First-principles data

At the r²SCAN level, tetragonal CaIrAl₅Ga in No. 99 (remark: doubtful) shows an energy of mixing from CaIrGa6 and CaIrAl6 in the P4/mmm structure of -81.70 meV/atom.